DFT results

The band of the symmetric C-H stretch of CH2 bonded to two C (mixed with the C-H stretch of CH2 bonded to two C; the lower in wavenumber of 2 such; one mode per cell) at the reacting site after the step O-H* + Ir(EtCp)(cod) → O-Ir(cod)* + EtCpH (cod = 1,5-cyclooctadiene) on OH-terminated α-cristobalite SiO₂(101) with 4.9 single Si-OH groups per nm² (simulation cell of 1.6 nm²) was studied in rev-vdW-DF2 (remark: the product may have lower forms), where its bond length averaged over the stretching bonds equals 1.108 Å.